An O atom (bonded to 2 In and 2 Ga; 3.13 Å from the defect) at an O vacancy holding one H (charge +1; as H on metal; the missing O was bonded to 1 In, 1 Ga and 1 Zn; nearest metals Ga at 1.8 Å, In at 2.1 Å, Zn at 2.3 Å, Ga at 3.1 Å and In at 3.7 Å) in amorphous multicomponent oxide with In, Ga and Zn cations in a mole ratio of 3:2:1 was studied in r²SCAN (remark: such values missed their lab check; a learned potential made the glass), where its oxygen-17 quadrupolar coupling C_Q equals -3.10 MHz and its EFG tensor asymmetry equals 0.49.
The etch step SF6(g) → 2 F (each on 2 Ru) + SF4 (on 1 Ru), where the SF4 is held only through its F, with no bond from its S to the surface (SF6 breaking its S-F bond) on bare Ru(101̄0) surface (0.92 nm² cell) was studied in r2SCAN+rVV10 (remark: not checked against measurements; r2SCAN+rVV10's magnetism here may be an artefact), where its energy change from the separated reactants to the product equals -3.28 eV.
Cl diffusion along the Σ11 [11̄0] symmetric tilt boundary with a (113) boundary plane in fcc Cu was studied in r²SCAN (remark: this method missed its lab check), where its diffusion activation energy along [11̄0], including any defect formation equals 1.17 eV, its diffusion activation energy along [332̄], including any defect formation equals 1.40 eV, its activation energy in the easiest direction minus the bulk value equals -0.27 eV and its Q_gb − Q_v + E_seg (minimum over directions, E_seg < 0 for segregation) equals -0.78 eV.
the homogeneous gas-phase protolytic reaction between SiH₂ClCH₃ and H₂ producing SiH₃Cl and CH₄ was studied in transition-state theory with Eckart tunneling on CCSD(T)//ωB97X-D3(BJ) (remark: the same calculation in ωB97M-V missed its lab check on rates), where its log₁₀[k_∞(100 °C)/(cm³ molec⁻¹ s⁻¹)] equals -52.3, its log₁₀[k_∞(200 °C)/(cm³ molec⁻¹ s⁻¹)] equals -44.0, its log₁₀[k_∞(300 °C)/(cm³ molec⁻¹ s⁻¹)] equals -38.5 and its log₁₀[k_∞(400 °C)/(cm³ molec⁻¹ s⁻¹)] equals -34.6.
Mo(CO)₆(ads) → Mo(CO)₅(ads) + CO(ads) on Si-terminated MoSi₂(112) (tetragonal phase) precovered with 3.6×10¹⁴ N(CH₃)₂ per cm² (1.65 nm² cell) was studied in RPBE//rev-vdW-DF2 (remark: the reactant is unbound in this method, so this means little), where its forward barrier E_a,fwd, referenced to the adsorbed reactant equals 4.33 eV.
Ti-N bond scission of Ti(NH₂)₃-NHTi(NH₂)₃ by HCl in water, as a cluster model of nitrogen-rich Ti nitride (3 further explicit waters, etchant at 1 mol/L, its parts already together, direct path with no adduct) was studied in B3LYP-D4/C-PCM (remark: this method missed its lab check; the metal has fewer neighbors than in many solids, so may react far more easily than its film; the metal may hold too few waters; ωB97M-V's barriers on metals are below measured ones; forms with a further bridge, which can be much lower, were left out), where its Gibbs energy change at 25 °C on going from the structure at the foot of the ωB97M-V barrier to the one at its top equals 56.5 kJ mol⁻¹.
Within RPBE on r2SCAN geometries, vacancy-mediated In diffusion in Mo₃Al (Pm3̄n) (on Mo's site, paired with a vacancy of Mo) (remark: not checked against measurements; an upper bound; activation energies built on it missed their lab check) is found to have an energy barrier for migration parallel to [010] of 3.85 eV, an upper bound on the migration barrier for three-dimensional diffusion of 4.17 eV and a peak energy of the highest impurity–vacancy exchange step, measured from the most strongly bound impurity–vacancy pair of 2.48 eV.
IrH(PF₃)₄* → Ir(PF₃)₄* + H* on Ir(111) already carrying 3.7 × 10¹⁴ N adatoms/cm² (1.61 nm² cell) was studied in harmonic transition-state theory on r2SCAN+rVV10//rev-vdW-DF2 (remark: the same calculation in rev-vdW-DF2 missed its lab check on clean surfaces' barriers; an adsorbed state may be short-lived; the barrier may be too low, as DFT didn't follow the whole path), where its log10(k_f/s⁻¹) at 200 °C equals 9.1, its log10(k_f/s⁻¹) at 300 °C equals 9.6, its log10(k_f/s⁻¹) at 400 °C equals 10.0 and its log10 of the reverse reaction rate per site in s⁻¹ at unit coverages and 300 °C equals 3.7.
Within ωB97M-V//ωB97X-D3(BJ), an intermediate of the gas-phase ligand exchange Co(Me-amd)2 + AlH3 → CoH(Me-amd) + AlH2(Me-amd) (quartet, with both the old and the new bonds; Me-amd: N,N'-dimethylacetamidinate) (remark: not checked against measurements) is found to have an enthalpy relative to the separated reactants at 298 K of -214.3 kJ mol⁻¹.
a Si dangling bond back-bonded to three O atoms near the interface of SiO₂ on Si₀.₅Ge₀.₅(001) strained to Si (3.6 Å into the amorphous SiO2 from interface 2, total charge 0, reaction: Si-Cl + H2O → Si-OH + HCl) was studied in HSE (remark: one path at one site in one model; the reactants have a lower arrangement; not checked against measurements), where its initial-state energy relative to the isolated neutral passivated site and gas-phase H₂O equals 0.11 eV.
Within r²SCAN, an O atom (bonded to 2 In and 1 Ga at 1.83 to 2.15 Å) in amorphous multicomponent oxide with In, Ga and Zn cations in a mole ratio of 2:3:1 (defect-free, quenched sample 6) (remark: such values missed their lab check; a learned potential made the glass) is found to have an oxygen-17 quadrupolar coupling C_Q of 5.55 MHz and an EFG tensor asymmetry of 0.63.
Within r²SCAN, layered hexagonal (held flat) AlN with Mg on 16.7% of the cation sites and Ti on 16.7% of the cation sites (clamped to the wurtzite phase's (0001) plane at 0% biaxial strain, one quasi-random Al32Mg8Ti8N48 cell) (remark: not checked against measurements) is found to have an a-axis lattice constant of 3.189 Å and a c of 4.421 Å.
C on the N site adjacent to C on the N site (C_N–C_N) in Si₂N₂O (Cmc2₁) (charge 0, spin 1, about C1 symmetry, nucleus: C with 3 Si at 1.81 to 1.82 Å, part of the defect and with the most spin) was studied in HSE, where its isotropic ¹³C hyperfine coupling constant equals 40.7 MHz, its dipolar ¹³C hyperfine coupling constant T (A∥ = a_iso + 2T) equals 33.0 MHz, its spin density integrated over the atom's Voronoi cell equals 0.835 electrons, its PAW-sphere s spin population of the atom equals 0.025 electrons and its PAW-sphere p spin population of the atom equals 0.392 electrons.
Within r²SCAN, an O atom (neighbours Ga at 1.93 Å (which has 4 O), Ga at 1.94 Å (4 O), Ga at 1.97 Å (4 O), Zn at 2.20 Å (4 O); 1.89 Å from the defect) at an O vacancy (charge +2; the missing O was bonded to 2 Ga and 1 Zn; nearest metals Ga at 1.7 Å, Ga at 2.0 Å, Zn at 2.3 Å, Ga at 2.6 Å and Ga at 2.7 Å) in amorphous Ga-Zn oxide (Ga:Zn = 1:1) (remark: not checked against measurements; a learned potential made the glass; without the cell's charged background, about 0.2 eV higher per unit of positive charge; with the core hole its sign may differ) is found to have an O 1s binding energy shift in the initial-state approximation, relative to the O mean in the pristine film of 1.17 eV and an O 1s BE shift (initial state only, same atom, defective minus pristine) of 1.10 eV.
Within rev-vdW-DF2//r2SCAN+rVV10, the reaction BH2* + H* → BH* + H2(g) (elimination from an adsorbed fragment; the group's H leaves with the other site's H) at two neighbouring atoms of a step's edge (Si-BH2 and Si-H) on otherwise H-covered Si(001)-2×1 with unrebonded SB steps (4.73 nm² cell) (remark: not checked against measurements; a spin crossing wasn't calculated) is found to have a forward reaction barrier, E_a,fwd of 2.39 eV.
Within r2SCAN molecular dynamics, the recoil ejection of AlCl from the surface of clean Al(111) surface after addition of 4.8 Cl/nm² (kick along the outward normal to the group fragment of 1 Al and 1 Cl as a whole, which has 3 Al-Cl bonds to the surface and whose Al lies 2.08 Å below the highest atom, 0.83 nm² cell at 0 K, one trajectory after a recoil of 6.75 eV) is found to have a polar emission angle of AlCl₃ on clearing the surface of 10 degrees, an in-plane translational energy of AlCl₃ on leaving the surface of 0.01 eV, a KE_rot + KE_vib of AlCl₃ as it clears the surface of 2.35 eV, a slab kinetic energy as AlCl₃ clears the surface of 0.55 eV and a Δr_max of the slab atoms as the ejected AlCl₃ comes clear of 0.84 Å.
HF adsorbed on silicon-terminated RhSi(011) with the MnP structure (lattice axes b < a < c) and a precoverage of 10.1 F per nm² (1.58 nm² cell) was studied in rev-vdW-DF2 (remark: the surface itself rearranges; the layer rearranges into a lower form than its reference; the layer has a lower arrangement that the search missed; may include a further rebuilding of the surface), where its r(F–H) within the adsorbate equals 0.96 Å.
Within PBEsol ΔSCF on r2SCAN+rVV10 geometries, a B atom (bonded to 4 H and B; 1.5 Å above the adsorbate-free surface's top heavy atom) of intact adsorbed B2H6 on clean monoclinic HfO₂(001) slab (coverage 0.95 per nm²) (remark: not checked against measurements; the surface is metastable, as it has a lower form; at best metastable, as a reacted form is lower; a bond of the surface opens) is found to have a B 1s core-electron binding energy shift (ΔCEBE) relative to B bound to 4 H and B in an isolated B₂H₆ molecule of -0.16 eV.
Within rev-vdW-DF2, the dissociation of adsorbed SiH₂F₂ into adsorbed SiH₂F and adsorbed F on the Si-terminated (021) surface of ZrSi₂ (c < a < b setting) (remark: this method missed its lab check; DFT didn't follow the whole path) is found to have a forward barrier E_a,fwd, referenced to the adsorbed reactant of 0.35 eV and an apparent activation energy relative to the gas-phase reactant of 0.01 eV.
NH₃ adsorbed on (321)-oriented Mo precovered with ethylbenzene at 1.2 × 10¹⁴ molecules/cm² (1.67 nm² cell, PhEt: ethylbenzene) was studied in rev-vdW-DF2, where its net charge of the adsorbed species by Bader analysis equals 0.05 e, its ΔΦ (after minus before adsorption) equals -0.25 eV and its maximum harmonic vibrational wavenumber of the adsorbate equals 3435 cm-1.
Within r²SCAN, Ca on the Ga site adjacent to Mn on the Ga site (Ca_Ga–Mn_Ga) in GaN (in its lowest form at each charge) (remark: not checked against measurements) is found to have a lowest eigenvalue of the elastic dipole tensor in charge state 0 (positive for lattice expansion) of 6.8 eV, an intermediate principal elastic dipole component, charge 0 (sign convention: positive = expansive) of 12.7 eV and an elastic dipole tensor, max. principal value (q = 0, > 0 for expansion) of 16.6 eV.
Within TASK on r2SCAN+rVV10 geometries, 2H-MoSe2 (P63/mmc) with S on 2.08% of the Se sites (6.7×10²⁰ cm⁻³) (bulk layered crystal, periodic array of neutral dopants, at the undoped r2SCAN+rVV10 lattice, no spin-orbit coupling) (remark: not checked against measurements) is found to have a free-carrier-to-dopant ratio n_free/N_dop (carriers in host bands) of 0.00.
Within r²SCAN, GaN (space group P63mc) doped with 2.7×10²¹ cm⁻³ Sn (6.25% of the N sublattice) (periodic array of neutral dopants, at the undoped r2SCAN lattice, no spin-orbit coupling) (remark: not checked against measurements) is found to have a calculated center energy of the second-lowest minority-spin in-gap band relative to E_v of 1.75 eV, a calculated E_min − E_VBM of the second-lowest minority-spin in-gap impurity band of 1.42 eV, a calculated upper edge of the second-lowest minority-channel impurity band within the gap, above the valence-band edge of 3.19 eV, a filling of the second-lowest minority-spin impurity band in the gap of 85 %, a localisation on Sn of the second-lowest minority-spin in-gap impurity band of 34 % and a fraction of the second-lowest minority-spin in-gap impurity band localized on the neighbors of Sn of 25 %.
Within RPBE at r2SCAN's lattice, Y on the Al site adjacent to interstitial O (Y_Al–Oᵢ) in α-Al₂O₃ (charge 0, C1 symmetry, local vibrational mode: the 2nd highest of 2, mainly a stretch of Al-O) (remark: its lab check passed, but had no case like this; may lie within the host's longitudinal optical band) is found to have a harmonic wavenumber of 894 cm-1.